{"formula": "gas-phase dissociative ionization e⁻ + GeCl2(OiPr) → GeCl2⁺ + OiPr + 2 e⁻", "xc": "B2GP-PLYP-D3(BJ)//ωB97X-D3(BJ)", "remark": "not checked against measurements", "thermochemical threshold at 0 K [eV]": 11.96}
{"formula": "BH2OH adsorbed on Mo(321)", "xc": "optB88-vdW//rev-vdW-DF2", "remark": "the same calculation in rev-vdW-DF2 missed its lab check", "surface binding energy of the adsorbate, Eb (negative if bound) [eV]": -1.96, "formation energy (gas-phase references: BH₃, H₂O, H₂) [eV]": -3.41}
{"formula": "3C-SiC", "sg": "F-43m", "case": "Cl on C's site, 3C polytype, charge +2, spin 1/2, about Td symmetry, nucleus: Cl with 4 Si at 2.30 to 2.31 Å, part of the defect, 2.3 Å from the atom with the most spin", "xc": "r2SCAN on HSE06 geometries", "remark": "the cell is far too small for this state; the isotropic part lacks core polarization; in a test radical the isotropic part was over 25% off the all-electron value", "³⁵Cl isotropic HFCC [MHz]": 95.2, "³⁵Cl dipolar hyperfine constant T (A∥ = a_iso + 2T) [MHz]": 0.00}
{"formula": "organosilicate glass (SiCOH) with one methyl group to each Si (modelled as Si22C22O33H66)", "case": "one H2O molecule", "xc": "r2SCAN on r2SCAN+rVV10 geometries", "remark": "not checked against measurements; the glass is a bond-switching model; in some cells a lower path may be missing", "median Ea for permeation (highest transition state on the easiest route through the glass vs. the free gas, n = 5 cells) [eV]": 0.01, "median Ea for diffusion (highest transition state on the easiest route through the glass vs. the most stable site, n = 5 cells) [eV]": 0.42}
{"formula": "an isolated pair of neutral O and Ar atoms", "case": "lowest electronic state found, head-on collision, by centre-of-mass energy", "xc": "scalar-relativistic LDA", "remark": "not checked against measurements", "minimum internuclear distance at a collision energy of 1000 eV [Å]": 0.3428, "minimum internuclear distance at a collision energy of 3000 eV [Å]": 0.2094}
{"formula": "heavily fluorine-doped ZnO (P63mc, 6.25% of the oxygen replaced, 2.6×10²¹ dopant atoms/cm³)", "case": "periodic array of neutral dopants, at the undoped r2SCAN lattice, no spin-orbit coupling", "xc": "TASK on r2SCAN geometries", "remark": "not checked against measurements", "Ω_cell × rms electron–dopant matrix element Mkk′ for k and k′ 0.60 Å⁻¹ apart at 1.05 eV from the band edge [eV Å³]": 40}
{"formula": "reaction H2* → 2 H* on Si-terminated tetragonal MoSi2(112) precovered with 14.5 O per nm²", "case": "1.24 nm² cell", "xc": "rev-vdW-DF2", "remark": "the layer has a lower arrangement that the search missed; the surface itself rearranges; may include a further rebuilding of the surface", "breaking H–H bond length in the transition state [Å]": 0.90, "magnitude of the TS imaginary frequency with the slab atoms held fixed [cm⁻¹]": 774, "total net Bader charge of the adsorbed species in the TS geometry [e]": -0.20, "ZPE(TS) − ZPE(reactant state) [eV]": -0.03}
{"formula": "pristine NiAl(110)", "case": "O atom (bonded to C, and to 2 Al of the surface) of intact adsorbed HCHO, coverage 1.08 per nm²", "xc": "r2SCAN ΔSCF on r2SCAN+rVV10 geometries", "remark": "its lab check passed, but had no case like this", "O 1s binding energy (referenced to the Fermi level, calibrated to one measured line) [eV]": 531.19}
{"formula": "gaseous Mo(CO)4(OH2)", "case": "name: aquatetracarbonylmolybdenum", "xc": "PBE0-D3(BJ)//ωB97X-D3(BJ)", "remark": "not checked against measurements", "VIE [eV]": 7.78, "first adiabatic ionization energy [eV]": 7.49, "vertical first electron affinity [eV]": 0.88, "adiabatic electron affinity (AEA) [eV]": 1.22, "anion VDE [eV]": 1.64}
{"formula": "amorphous In-Ga-Zn-O (In:Ga:Zn = 4:2:3)", "case": "In atom (bonded to 6 O; 2.77 Å from the defect) at interstitial H (charge -1; as H on metal; nearest metals Ga at 1.8 Å, In at 1.8 Å, Zn at 2.5 Å, In at 2.8 Å and Ga at 2.8 Å)", "xc": "LAK on r2SCAN geometries", "remark": "such values missed their lab check, which had only other elements; a learned potential made the glass; usually not the lowest form at this charge; the sign means little, as η is near 1", "indium-115 quadrupolar coupling C_Q [MHz]": 127}
{"formula": "O interstitial in 3:1:1 (In:Ga:Zn) amorphous In-Ga-Zn oxide", "case": "at a site where it rests at charge 0 as a peroxide ion, with O bonded to Ga at 1.97 Å, In at 2.19 Å, and O bonded to Zn at 2.01 Å, In at 2.20 Å, Fermi level at the conduction band minimum, against ½O2", "xc": "HISS", "remark": "a learned potential made the glass; not checked against measurements, and a related check on crystals missed; one site in one model", "formation energy of the defect in the 0 charge state [eV]": 0.76, "formation energy of the defect in the -2 charge state [eV]": -0.61}
{"formula": "Si₃H₈* on Si-terminated TaSi₂(101̄2)", "xc": "detailed balance with unit sticking on optB88-vdW//rev-vdW-DF2", "remark": "the same calculation in rev-vdW-DF2 missed its lab check on binding energies; some starts fell apart, so it may be short-lived", "log10 of the desorption rate constant in s⁻¹ at 200 °C": 7.8, "log10 of the desorption rate constant in s⁻¹ at 300 °C": 9.6, "log10 of the desorption rate constant in s⁻¹ at 400 °C": 10.8}